{"formula": "CaMgZn4As4", "sg": "P2/m", "case": "+1.5% shear strain between [100] and [010]", "xc": "HSE06", "calculated band gap [eV]": 0.76}
{"formula": "HfZr2TiO8 (hafnium zirconium titanium oxide)", "sg": "C222, #21", "case": "[010]–[100] shear strain: +4.5%", "xc": "LDA", "calculated band gap [eV]": 2.98}